Simulation summary

When a missing O atom near the interface of noncrystalline SiO$_2$ with the β-Ga$_2$O$_3$($\bar{2}$01) surface (5.1 Å into the amorphous SiO2 from interface 1, total charge 0, reaction: Si-Si + HF → Si-F + H-Si) is calculated with r2SCAN+rVV10 + transition-state theory with a kT/h prefactor (remark: one path at one site in one model; an end point may not be fully relaxed; not checked against measurements), the order of magnitude, log10(k/s⁻¹), of the forward rate with zero-point vibrational energy correction at 125 °C is -2.0, the order of magnitude, log10(k/s⁻¹), of the forward rate with zero-point vibrational energy correction at 400 °C is 4.3, the zero-point-corrected log10 of the reverse reaction rate in s⁻¹ at 125 °C is -23.0 and the zero-point-corrected log10 of the reverse reaction rate in s⁻¹ at 400 °C is -8.1. When near-interfacial oxygen vacancy in the GeO$_2$/Ge(001) system (5.1 Å into the amorphous GeO2 from interface 2, total charge +1, reaction: among the atoms of Ge-H-Ge, a step that breaks Ge-H and forms O-H) is calculated with HISS + transition-state theory with a kT/h prefactor (remark: one path at one site in one model; a more direct path may be much lower; not checked against measurements), the order of magnitude, log10(k/s⁻¹), of the forward rate with zero-point vibrational energy correction at 125 °C is -22.7, the order of magnitude, log10(k/s⁻¹), of the forward rate with zero-point vibrational energy correction at 400 °C is -7.9, the zero-point-corrected log10 of the reverse reaction rate in s⁻¹ at 125 °C is -16.5 and the zero-point-corrected log10 of the reverse reaction rate in s⁻¹ at 400 °C is -4.2. When V_O near an interface of the Al-doped HfO$_2$/SiO$_2$/Si(001) stack (2.3 Å into the amorphous SiO2 from interface 2, the first interface of SiO2 with HfO2, total charge 0, reaction: Si-Si + H2 → Si-H + H-Si) is calculated with r2SCAN + transition-state theory with a kT/h prefactor (remark: one path at one site in one model; not checked against measurements), the order of magnitude, log10(k/s⁻¹), of the forward rate with zero-point vibrational energy correction at 125 °C is -10.3, the order of magnitude, log10(k/s⁻¹), of the forward rate with zero-point vibrational energy correction at 400 °C is -0.6, the zero-point-corrected log10 of the reverse reaction rate in s⁻¹ at 125 °C is -20.3 and the zero-point-corrected log10 of the reverse reaction rate in s⁻¹ at 400 °C is -6.5. We ran r2SCAN+rVV10 + transition-state theory with a kT/h prefactor on a normal Si-Si bond close to the Si(001)/SiO$_2$ interface in model 2 (1.9 Å into the Si from interface 1, total charge 0, reaction: Si-Si + HF → Si-F + H-Si) (remark: one path at one site in one model; an end point may not be fully relaxed; the reactants have a lower arrangement; not checked against measurements) and found that its order of magnitude, log10(k/s⁻¹), of the forward rate with zero-point vibrational energy correction at 125 °C is -4.4 and its order of magnitude, log10(k/s⁻¹), of the forward rate with zero-point vibrational energy correction at 400 °C is 2.9. When a near-interface dangling-bond defect on a C atom bonded to three Si atoms, in SiO$_2$ on the polar (0001)/(000-1) surfaces of 4H-SiC (0.8 Å into the 4H-SiC from interface 2, the C face, (000-1), of 4H-SiC against SiO2, total charge 0, reaction: C-H → bare C + H on a nearby anion) is calculated with HISS + transition-state theory with a kT/h prefactor (remark: one path at one site in one model; the same calculation in HSE06 missed its lab check), the order of magnitude, log10(k/s⁻¹), of the forward rate with zero-point vibrational energy correction at 125 °C is -21.7 and the order of magnitude, log10(k/s⁻¹), of the forward rate with zero-point vibrational energy correction at 400 °C is -7.3. When an O vacancy near the interface of amorphous Al2O3 on ZnO(11-20) (1.7 Å into the amorphous Al2O3 from interface 1, total charge +2, reaction: H in the O vacancy + H on a nearby anion → the vacancy + H2) is calculated with r2SCAN + transition-state theory with a kT/h prefactor (remark: one path at one site in one model; not checked against measurements), the order of magnitude, log10(k/s⁻¹), of the forward rate with zero-point vibrational energy correction at 125 °C is 10.5, the order of magnitude, log10(k/s⁻¹), of the forward rate with zero-point vibrational energy correction at 400 °C is 11.7, the zero-point-corrected log10 of the reverse reaction rate in s⁻¹ at 125 °C is 7.9 and the zero-point-corrected log10 of the reverse reaction rate in s⁻¹ at 400 °C is 10.2. When an As dangling bond (backed by two Ga and one Al) near the interface of Al2O3 on As-terminated GaAs(001) (1.0 Å into the GaAs from interface 2, the lower As-terminated (001) face of GaAs against Al2O3, total charge 0, reaction: As• + NH3 → As-NH2 + H) is calculated with LC-ωPBE + transition-state theory with a kT/h prefactor (remark: one path at one site in one model; the released atom ends up bonded, not free; not checked against measurements), the order of magnitude, log10(k/s⁻¹), of the forward rate with zero-point vibrational energy correction at 125 °C is -1.5, the order of magnitude, log10(k/s⁻¹), of the forward rate with zero-point vibrational energy correction at 400 °C is 4.6, the zero-point-corrected log10 of the reverse reaction rate in s⁻¹ at 125 °C is -7.0 and the zero-point-corrected log10 of the reverse reaction rate in s⁻¹ at 400 °C is 1.4. We ran r2SCAN + transition-state theory with a kT/h prefactor on dangling bond on a germanium atom with two Ge and one O nearest neighbors, in the vicinity of the Al$_2$O$_3$/Ge(001) interface (0.9 Å into the Ge from interface 1, the upper (001) face of Ge against Al2O3, total charge -1, reaction: Ge-H + H in a bond of the channel → bare Ge + H2) (remark: one path at one site in one model; the reactants have a lower arrangement; not checked against measurements) and found that its order of magnitude, log10(k/s⁻¹), of the forward rate with zero-point vibrational energy correction at 125 °C is 7.6 and its order of magnitude, log10(k/s⁻¹), of the forward rate with zero-point vibrational energy correction at 400 °C is 10.0. When a Si dangling bond (backed by two Si and one O) near the interface of Al2O3 on Si(001) (0.6 Å into the Si from interface 2, the lower (001) face of Si against Al2O3, total charge 0, reaction: Si-H + H′2 → Si-H′ + HH′) is calculated with HSE06 + transition-state theory with a kT/h prefactor (remark: one path at one site in one model; this method missed its lab check), the order of magnitude, log10(k/s⁻¹), of the forward rate with zero-point vibrational energy correction at 125 °C is -12.2, the order of magnitude, log10(k/s⁻¹), of the forward rate with zero-point vibrational energy correction at 400 °C is -1.7, the zero-point-corrected log10 of the reverse reaction rate in s⁻¹ at 125 °C is -12.3 and the zero-point-corrected log10 of the reverse reaction rate in s⁻¹ at 400 °C is -1.8. We ran HSE06 + transition-state theory with a kT/h prefactor on O vacancy near the amorphous Al$_2$O$_3$/amorphous SiO$_2$ interface (6.1 Å into the amorphous SiO2 from interface 1, total charge +1, reaction: among the atoms of Si-H-Si, a step that breaks Si-H and forms O-H) (remark: one path at one site in one model; a more direct path may be much lower; may include a change elsewhere in the stack; more than one step, with one saddle converged; not checked against measurements) and found that its order of magnitude, log10(k/s⁻¹), of the forward rate with zero-point vibrational energy correction at 125 °C is -27.3, its order of magnitude, log10(k/s⁻¹), of the forward rate with zero-point vibrational energy correction at 400 °C is -10.6, its zero-point-corrected log10 of the reverse reaction rate in s⁻¹ at 125 °C is 0.9 and its zero-point-corrected log10 of the reverse reaction rate in s⁻¹ at 400 °C is 6.1. We ran r2SCAN + transition-state theory with a kT/h prefactor on a near-interface Ge dangling-bond defect backed by one Ge and two Si at SiO$_2$ on relaxed Si$_{0.75}$Ge$_{0.25}$(001) (1.4 Å into the Si0.75Ge0.25 from interface 1, total charge 0, reaction: Ge• + HF → Ge-F + H) (remark: one path at one site in one model; the released atom ends up bonded, not free; not checked against measurements) and found that its order of magnitude, log10(k/s⁻¹), of the forward rate with zero-point vibrational energy correction at 125 °C is -5.6, its order of magnitude, log10(k/s⁻¹), of the forward rate with zero-point vibrational energy correction at 400 °C is 2.2, its zero-point-corrected log10 of the reverse reaction rate in s⁻¹ at 125 °C is 0.1 and its zero-point-corrected log10 of the reverse reaction rate in s⁻¹ at 400 °C is 5.6.